Computed values

Ti2MoHg (Fm-3m), (210)-oriented surface by r2SCAN+rVV10 → vacuum work function 4.1 eV
NaY3SiS7 (P6_3) by r2SCAN → E_form -1.9 eV/atom